First-principles data

Within ωB97X-D3(BJ), gaseous Sn(dmamp)⁻ (triplet, rearranged, anion of: (1-dimethylamino-2-methyl-2-propoxo)tin) is found to have a Sn-O distance of 2.096 Å and a Sn-N distance of 5.057 Å.
Within B3LYP-D4/C-PCM, the intermediate state in Sn-O bond cleavage by HF₂⁻(aq) in SnO₂ represented by the cluster Sn(OH)₃-OSn(OH)₃ (no further explicit waters, etchant at 1 mol/L, a path on which the metal first binds the new group; at this point: with the bond whole and a new group other than water on the metal) is found to have a Sn-O distance (bond to the leaving group) of 1.993 Å, a Sn-F distance (new bond) of 2.030 Å and an angle between the new bond and the bond to the leaving group of 90 degrees.